DFT results

Within r2SCAN, substitutional silver on the gallium site (AgGa) in hexagonal GaN is found to have a d_NN(Ag–N) at q = -2 of 2.20 Å and an off-center distance of the Ag dopant, charge state -2 of 0.15 Å.